DFT (LDA) run on anatase TiO₂:In,H (1 In replacing Ti, 1 interstitial H, 8-formula-unit cell), lowest-energy configuration found, zero stress, space group Cm, ideal anatase axes with a ≤ b (remark: the same calculation in r2SCAN+rVV10 missed its lab check) finished: soft-mode frequency along the c axis = 275 cm-1